First-principles data

crystal & space group & case & method & remark & result \\
\hline
TaSnPtS$_6$ & - & neutral S-site vacancy (next to 1 Ta) in a sheet, 27-atom simulation cell, with respect to the elemental phases & r²SCAN & doubtful: it includes the strain energy of another functional's geometry & E$_{form}$ 1.66 eV \\
(010) CdHg$_2$Zn$_2$Te$_5$ surface & R3m, #160 & slab thickness = 4.5 Å & mBEEF & - & theoretical minimum direct band gap 1.940 eV \\
Eu$_2$CoRu$_3$Si$_4$ & C222, #21 & - & PBEsol & - & ρ$_{calc}$ 7.897 g cm⁻³; nearest-neighbor distance averaged over all atoms 2.487 angstrom; cell length a 5.778 angstrom; b-axis lattice constant 9.802 angstrom; c 5.780 angstrom; mean separation ⟨d⟩ between ruthenium and its 4 closest neighbors 2.351 angstrom \\
Nb$_3$WSeTe$_7$ & Cm, #8 & Sb substitutional on Se, 1-in-4 replacement & HSE06 & doubtful: it includes the strain energy of another functional's geometry & substitution energy E$_{sub}$ 1.28 eV \\
Co3In2O8 & C2/m & neutral Co vacancy (site 2 of 2), 26-atom cell & r²SCAN & - & avg. 1NN radial relaxation around the defect (+ outward, − inward) 0.188 angstrom; largest displacement magnitude among host-lattice atoms 0.234 angstrom \\
ordered Sn$_{0.4}$Ge$_{0.2}$Si$_{0.4}$ & P$\bar{1}$, #2 & Bi substitutional on Sn (next to 1 Ge, 2 Si and 1 Sn), 1-in-12 replacement & PBEsol & - & substitution energy E$_{sub}$ 0.85 eV \\
HfNbSnS6 & P312 & - & r²SCAN+D3(BJ) & - & mean density of states in a window of roughly ±0.2 eV centred on E$_F$ 0.241 states/eV per atom \\
Hf2SSe3 & - & sheet & r²SCAN & - & valence band maximum below the vacuum level 6.05 eV \\
AgIn$_2$SbTe$_2$ & Cmc2$_1$, #36 & - & LDA & doubtful: it includes the strain energy of another functional's geometry & heat of formation -0.08 eV atom⁻¹ \\
ordered InP$_{0.875}$Sb$_{0.125}$ & R3m, #160 & neutral In-site vacancy (site 1 of 8), calculated in a cell of 48 atoms & r²SCAN & - & avg. 1NN radial relaxation around the defect (+ outward, − inward) -0.086 angstrom; largest displacement magnitude among host-lattice atoms 0.126 angstrom \\
BaSnNb2O8 & C2/m & (110) surface, 10.0 Å film & v2-sregTM & - & theoretical minimum direct band gap 4.017 eV \\
AgHS & Ama2 & (110) surface, 10.8 Å film & PBEsol+D3(BJ) & - & electron affinity χ 3.87 eV \\
RuSn$_2$ & I4/mcm, #140 & Os substitutional on Ru, 25% Os-doped & MS-PBEl & - & mean density of states in a window of roughly ±0.4 eV centred on E$_F$ 0.640 states/eV per atom \\
YPdAs & Pnma, #62 & - & rev-vdW-DF2 & doubtful: it includes the strain energy of another functional's geometry & heat of formation -1.19 eV atom⁻¹ \\
(001) AgAl$_6$ surface & I4/mmm, #139 & slab thickness = 13.7 Å & r²SCAN+D4 & - & surface formation energy 1.40 J/m2 \\
Zn$_3$PbSe$_4$ & Pm$\bar{3}$m, #221 & - & r²SCAN & - & Θ$_D$ (elastic) 264.1 K \\
Mg$_3$Y & Pm$\bar{3}$m, #221 & neutral Mg-site vacancy, in the yttrium-rich limit, using a cell of 32 atoms & LAK & doubtful: it includes the strain energy of another functional's geometry & E$_{form}$ 1.29 eV \\
Zr2PdSi2 & Immm & (100) surface, 5.7 Å film & LDA & doubtful: it includes the strain energy of another functional's geometry & surface formation energy 2.46 J/m2 \\
CdZnSnSe4 & I-4 & Sb substituting for Sn, 1 in 5 & HSE06 & - & theoretical widest DOS gap near the Fermi level E$_F$ 0.938 eV; theoretical energy gap between occupied and unoccupied states 0.397 eV; net magnetic moment of the simulation cell (spin only) 1 μ_B; maximum spin magnetic moment on a single atom 0.147 μ_B \\
K$_2$CrOF$_5$ & C2/c, #15 & neutral K-site vacancy, calculated in a cell of 36 atoms & HSE03 & doubtful: the run may have ended in a false, metastable or unconverged electronic or spin state & theoretical widest DOS gap near the Fermi level E$_F$ 2.755 eV; theoretical energy gap between occupied and unoccupied states 0.000 eV; maximum spin magnetic moment on a single atom 0.972 μ_B \\
(10$\bar{1}$0) Fe$_2$Co$_2$PtNi surface & P$\bar{3}$m1, #164 & slab thickness = 10.5 Å & EAM (force field) & - & surface formation energy 2.29 J/m2 \\
Fe$_5$Ni$_6$Si & C2/m, #12 & - & LDA & - & mean density of states in a window of roughly ±0.4 eV centred on E$_F$ 0.791 states/eV per atom; spin polarization near the Fermi level -40.76 %; maximum spin magnetic moment on a single atom 2.592 μ_B \\
(010) Sr$_5$Si$_4$ surface & C2/m, #12 & slab thickness = 4.8 Å & HISS & - & mean density of states in a window of roughly ±0.2 eV centred on E$_F$ 0.533 states/eV per atom \\
CdHg$_2$Te$_3$ & Pmm2, #25 & - & SCAN+rVV10 & - & theoretical energy gap between occupied and unoccupied states 0.000 eV \\
α-trizinc divanadate & - & Te substitutional on vanadium, 1-in-4 replacement & PBEsol & - & net magnetic moment of the simulation cell (spin only) 1 μ_B; maximum spin magnetic moment on a single atom 0.261 μ_B \\
HfZrMoN$_3$ & P$\bar{6}$m2, #187 & Ta substitutional on Zr (site 1 of 2), 1-in-8 replacement & r²SCAN+SOC & - & substitution energy E$_{sub}$ 1.07 eV \\
MnPdCo$_6$ & P$\bar{6}$m2, #187 & - & PET-OMat-S (machine-learned potential) & - & elastic stiffness c44 61.86 GPa; maximum zone-centre vibrational frequency of the computational cell 268.9 cm^-1; ν$_H$ 0.290; polycrystalline longitudinal sound velocity 5.067 km/s; aggregate shear-wave velocity V$_S$ 2.755 km/s; Θ$_D$ (elastic) 403.4 K \\
V$_2$RhPt & Cmmm, #65 & neutral vanadium on the Pt site, calculated in a cell of 32 atoms & optPBE-vdW & - & mean density of states in a window of roughly ±0.4 eV centred on E$_F$ 1.027 states/eV per atom \\
CaMnCl6 & C2 & neutral Cl vacancy (site 2 of 3), 32-atom cell, from the pure elements & HSE06 & doubtful: it includes the strain energy of another functional's geometry & E$_{form}$ 0.17 eV \\
Al$_5$InSb$_6$ & P31m, #157 & - & LDA & doubtful: it includes the strain energy of another functional's geometry & heat of formation -0.13 eV atom⁻¹ \\
SnGePt2O8 & Immm & - & HISS & - & m$_h$* (harmonic average over directions) 1.397 m0 \\
HfTi$_2$Ni$_2$Si$_3$ & Pm, #6 & Mn substitutional on Ni (5-fold site), 1-in-8 replacement & LDA & doubtful: it includes the strain energy of another functional's geometry & substitution energy E$_{sub}$ -0.08 eV \\